First-principles data

optB88-vdW//rev-vdW-DF2 gives CHCCHCHC* → CHCHC* + CHC* on the N-terminated ε-TaN(10-11) surface (remark: not checked against measurements) a reaction energy (each species adsorbed separately) of -0.10 eV.